copper monoiodide (P3m1, No. 156) was studied in GLLB-SC, where its hole effective mass (harmonic mean over directions) equals 0.571 mₑ. In experiments on CuI (F-43m), the hole mass is 1.4 m_e (from emission band temperature shift, exciton-electron collision emission).